Cu3SbTe3S (Cm)
functional: LDA
remark: doubtful: it includes the strain energy of another functional's geometry
energy of mixing from Cu3SbS4 and Cu3SbTe4 in the I-42m structure: 12.01 meV/atom